Crystal & Symmetry & Case & Functional & Remark & Result \\
\hline
reaction 21/2 ScSi(s) + Sc(Me-amd)Cp2(g) → 19/2 ScH2(s) + 2 ScN(s) + 21/2 SiC(s) + 7/2 C(s) & - & Me-amd: N,N'-dimethylacetamidinate & RPBE//rev-vdW-DF2 & this method missed its lab check, putting depositions too far uphill & electronic reaction energy -5.65 eV; reaction free energy with each gas at 1 bar (200 °C) -4.78 eV; reaction free energy with each gas at 1 bar (300 °C) -4.20 eV; reaction free energy with each gas at 1 bar (400 °C) -3.63 eV \\
Ta,N-codoped polar orthorhombic Hf$_{0.5}$Zr$_{0.5}$O$_2$ (Pca2₁) with Ta on 12.5% of cation sites and N on 6.25% of anion sites & - & σ = 0, single SQS configuration, Hf$_{14}$Zr$_{14}$Ta$_4$O$_{60}$N$_4$ & HSE06 & not checked against measurements & mean optical permittivity 4.85 \\
Rh(acac)(CO)$_2$ adsorbed on Rh(211) precovered with 11.2 B per nm² & - & 1.78 nm² cell, acac: acetylacetonate & r²SCAN+rVV10//rev-vdW-DF2 & the same calculation in rev-vdW-DF2 missed its lab check on clean surfaces; the surface itself rearranges; an adsorbed state may be short-lived; the slab's lower magnetic state isn't used; it binds differently on the clean surface & change in adsorption energy from the clean surface (positive if weaker) 0.91 eV \\
monoclinic zirconia & #14 & Nb–C complex (Nb$_{\mathrm{Zr}}$–C$_{\mathrm{O}}$), charge 0, spin 1/2, on the O site with 4 Zr at a mean 2.21 Å, about C1 symmetry, nucleus: Nb with 6 O at 1.94 to 2.33 Å and 1 C at 2.01 Å, part of the defect, 2.01 Å from the atom with the most spin & DD-PBE0 on HSE06 geometries & transition-metal guests' couplings missed their lab check; this charge is never the stable one & isotropic ⁹³Nb hyperfine coupling a -34.8 MHz; axial ⁹³Nb hyperfine coupling b (A∥ = a + 2b) 5.18 MHz \\
o-hafnium oxide & #29 & Fe interstitial & r²SCAN with HSE06 band edges & a lower state may be missing & lowest stable charge -2 e \\
clean Ir(111) single-crystal surface & - & ordered monolayer of the phosphonic acid C6H7O3P (R-PO(OH)2 → RPO3* + H2, R = phenyl), molecules packed at 5.24 per nm², 2 to a cell & BEEF-vdW on rev-vdW-DF2 geometries & not checked against measurements & work function of the uncoated surface 5.71 eV \\
4H-silicon carbide & #186 & Ga–B complex (Ga$_{\mathrm{Si}}$–B$_{\mathrm{C}}$), ground-state structure at each charge state q & HSE06 & not checked against measurements & transition level above valence band (0/-1) 1.10 eV; pressure coefficient of the transition level's height above the valence band (0/-1) 1 meV/GPa; pressure coefficient of the transition level's depth below the conduction band (0/-1) 2 meV/GPa \\
cubic diamond (carbon) & - & O–B complex (O$_{\mathrm{C}}$–B$_{\mathrm{C}}$), charge 0, spin 1/2, about Cs symmetry, nucleus: B with 3 C at 1.56 to 1.58 Å and 1 O at 1.58 Å, part of the defect, 2.81 Å from the atom with the most spin & r²SCAN on HSE06 geometries & - & quadrupole coupling eQVzz/h of ¹¹B 3.56 MHz; net spin on the atom (in its Voronoi cell) 0.002 electrons \\
amorphous SiBCN with 8% H (modelled as Si28B24N54C8H10) & - & one Xe atom, at one cell's bottleneck, in a ring of 5 Si, 4 B, 1 C and 8 N atoms, centred 1.65 Å from the nearest atom of the undisturbed glass, closest contact Xe to H 2.00 Å, at the transition state & r²SCAN+rVV10 & the glass is a bond-switching model & harmonic wavenumber of the guest with the glass held still (highest mode) 170 cm-1; harmonic wavenumber of the guest with the glass held still (2nd highest mode) 90 cm-1 \\
reaction SiH3N(CH3)2* → N(CH3)2* + SiH3* on Si-terminated MnP-type RhSi(011) (axes b < a < c) precovered with 3.8 CH2CHCH2 per nm² & - & slab area 1.58 × 10⁻¹⁴ cm² per cell & rev-vdW-DF2 & this method missed its lab check on clean surfaces' barriers; the layer has a lower arrangement that the search missed; the layer rearranges into a higher form than its reference, and a lower one may exist; only an estimate, as no saddle converged & energy of the transition state less that on the clean surface, both relative to the gas 0.52 eV \\
wurtzite Al$_{0.86}$B$_{0.14}$N(0001) capacitor with Ru(0001) electrodes under short-circuit boundary conditions & - & single-domain film 8 cation planes thick, less abundant cation ordered in zigzag chains, hexagonal close-packed ruthenium strained to match the film & PBEsol with a finer k-mesh on r²SCAN+rVV10 geometries & the same calculation in HSE06 missed its lab check; an interface reacted & electron barrier (interface that the polarization points away from) 2.45 eV; electron barrier (interface that the polarization points toward) 3.07 eV; hole barrier (interface that the polarization points away from) 2.04 eV; hole barrier (interface that the polarization points toward) 1.42 eV \\
Si–Si cleavage step in silicon wet etching by aqueous HF$_2$⁻ with NH$_4$⁺ (cluster model SiH$_2$(OH)-SiH$_3$) & - & 3 additional explicit water molecules, 1 M preassociated etchant, associative pathway & ωB97M-V/SMD//B3LYP-D4 & this method missed its lab check; the change with temperature is unreliable; rough, as its top isn't a saddle & Gibbs energy barrier at 80 °C (largest rise from the reactants or any minimum reached first) 81.7 kJ/mol; log10 of the Eyring rate per bond in s⁻¹ (80 °C, 1 mol/L of preassociated etchant) 0.8 \\
an N dangling bond (backed by three Ga) with added H near the interface of Si3N4 on the polar faces of GaN & - & 1.1 Å into the GaN from interface 2, the N face, (000-1), of GaN against Si3N4 & HISS & one site in one model; shallow levels aren't counted; a lower structure may be missing & stable charge across the gap of GaN 0.00 e \\
InAlP$_2$ (P-4m2) doped with zinc to 3.4×10²⁰ cm⁻³ (3.12% of the indium sites) & - & atomically ordered alloy, regular array of charge-neutral dopants, local symmetry -42m, undoped lattice constants from r2SCAN & r2SCAN & not checked against measurements & mean nearest-neighbor distance of Zn 2.401 Å; displacement of Zn from the lattice site 0.00 Å; mean nearest-neighbor distance of the replaced atom in the undoped host 2.538 Å \\
fluorite calcium fluoride & - & Mg interstitial migration, path: the lowest for long-range travel, charge +2 & HSE06 & not checked against measurements & migration barrier 1.98 eV \\
amorphous Ga-Zn-O with Ga:Zn = 1:1 & - & O atom (bonded to 2 Ga and 1 Zn; 3.16 Å from the defect) at interstitial H (charge -1; as a hydroxyl; nearest metals Zn at 2.4 Å, Zn at 2.5 Å, Ga at 2.6 Å, Zn at 2.7 Å and Ga at 2.9 Å) & HSE06 on r²SCAN geometries & such values missed their lab check; a learned potential made the glass; metals trap two of the electrons; the sign means little, as η is near 1 & quadrupole coupling C_Q of ¹⁷O -5.72 MHz \\
amorphous 3:1:2 indium-gallium-zinc oxide & - & O atom (neighbours Zn at 1.99 Å (which has 4 O), In at 2.14 Å (6 O), In at 2.23 Å (6 O), In at 2.25 Å (5 O)), defect-free quenched configuration #5, spectral broadening 1 eV, measured ZnO peak used as the energy calibration standard & LAK with a full core hole on r²SCAN geometries & not checked against measurements; a learned potential made the glass & peak cross-section of the O K-edge absorption (1st of 3 peaks) 1.07 Mb; peak cross-section of the O K-edge absorption (2nd of 3 peaks) 0.95 Mb; peak cross-section of the O K-edge absorption (3rd of 3 peaks) 0.41 Mb \\
Cl at an interstitial site in amorphous In-Ga-Zn oxide (In:Ga:Zn = 1:1:4 at. ratio) & - & at a site where it rests at charge -1 as a chloride ion, with Cl bonded to Zn at 2.45 Å, Zn at 2.49 Å, Zn at 2.65 Å, Zn at 2.76 Å, Fermi level at the conduction band minimum, against ½Cl2 & r2SCAN & a learned potential made the glass; not checked against measurements; one site in one model; includes a lasting rearrangement of the glass & formation energy (charge -1) -1.03 eV \\
amorphous form of In$_2$O$_3$ & - & O atom (bonded to 4 In; 2.70 Å from the defect) at an O vacancy (charge 0; the missing O was bonded to 4 In; nearest metals In at 1.9 Å, In at 2.0 Å, In at 2.4 Å, In at 2.5 Å and In at 3.6 Å) & r2SCAN & such values missed their lab check; a learned potential made the glass; it may ionize in a larger cell & quadrupole coupling C_Q of ¹⁷O -2.08 MHz; field-gradient asymmetry η 0.80 \\
ordered Hf$_{0.5}$Zr$_{0.5}$O$_2$ & #7 & vacancy–La complex (Va$_{\mathrm{O}}$–La$_{\mathrm{Zr}}$), ordered alloy, lowest-energy configuration for each charge state & DD-r²SCAN & not checked against measurements & relaxation volume (charge 0) 8.2 Å³ \\
first transition state in the aqueous cleavage of the Si-Si bond of SiH3-SiH3 (a cluster model of silicon) by OH⁻ & - & 1 further explicit water, etchant at 1 mol/L, associative path; at this point: Si-O forms & B3LYP-D4/C-PCM & - & Si-Si distance (bond to the leaving group) 2.332 Å; magnitude of the imaginary frequency 96 cm-1; Si-O distance (forming bond) 2.596 Å; angle between the forming bond and the bond to the leaving group 74 degrees \\
indium-doped silicon (Fd-3m) with a substitutional dopant concentration of 3.9×10²⁰ cm⁻³ (0.781 at.%) & - & periodic neutral impurities, r2SCAN lattice of the undoped host, spin-orbit coupling neglected & LAK on r²SCAN geometries & not checked against measurements & spectral weight kept by the unfolded band (at the Fermi surface) 65 %; share of the band on In (at the Fermi surface) 10 %; share of the band on the replaced atom before doping (at the Fermi surface) 0.8 % \\
amorphous In-Ga-O with In:Ga = 1:1 & - & In atom (neighbours O at 2.13, 2.17, 2.25 and 2.34 Å; nearest metal Ga at 3.32 Å; 3.38 Å from the defect) with the most spin in its sphere at an O vacancy holding one H (charge 0; as H on metal; the missing O was bonded to 1 In and 2 Ga; nearest metals In at 2.1 Å, Ga at 2.1 Å, Ga at 2.2 Å, Ga at 3.1 Å and In at 3.4 Å) & LAK on r²SCAN geometries & a learned potential made the glass; this form is never the stable one in HSE06 & net s spin on the atom (in its PAW sphere) 0.201 electrons; net p spin on the atom (in its PAW sphere) 0.090 electrons; net d spin on the atom (in its PAW sphere) -0.004 electrons \\
gaseous RuH2(PF3)4 & - & 10 Pa in N$_2$ diluent (100 Pa) & unimolecular rate theory on ωB97M-V//PBE0-D3(BJ) & this method missed its lab check on main-group rates & log10 of an upper bound on the total one-step unimolecular decomposition rate in s⁻¹ (200 °C) -0.7; log10 of an upper bound on the total one-step unimolecular decomposition rate in s⁻¹ (300 °C) 2.8 \\